Calculated properties

monoclinic TiSnPt2Se8 [P2/m, no. 10]; rVV10; bulk modulus 43 GPa
rhombohedral NbCr2C2 [R-3m, no. 166]; PBEsol; volume 10 Å³/atom
VFeF6 [R-3], +2% biaxial strain in the (0001) plane, other dimensions held; r2SCAN; largest spin moment on one atom 4.099 μB
rhombohedral CdAl4N4Te [R3m, no. 160]; r2SCAN; density of states within about 0.2 eV of the Fermi level 0.129 states/eV per atom
tetragonal Nb2RhSi2 [P4/mbm, no. 127]; PET-OMat-S (machine-learned potential); shear modulus (Hill average) 106.4 GPa; Young's modulus (Hill average) 269.0 GPa; elastic constant C11 323.2 GPa; elastic constant C12 115.7 GPa; elastic constant C13 148.7 GPa; elastic constant C33 244.8 GPa
quaternary Heusler CrFeCoGa; PET-OMat-S (machine-learned potential); energy of formation 0.0 eV/atom
KNa4CuO2Se [P4/mmm]; r²SCAN+rVV10; volume 20 Å³/atom
GaN [P63/mmc]; HSE06; calculated smallest direct gap 3.042 eV; vs measured: GaN (2H, P63mc): band gap 3.4 eV
tetragonal ZrHf3N4 [I4/mmm, no. 139]; LDA (remark: doubtful: it includes the strain energy of another functional's geometry); energy of formation -2.2 eV/atom
Sn2PbSiO8 [C2/m]; r2SCAN; volume 11 Å³/atom
orthorhombic Li2TaNbO6 [Imm2, no. 44]; HISS; calculated band gap 4.9 eV
BaSrPtZn [R3m]; SevenNet-l3i5 (machine-learned potential); volume 37 Å³/atom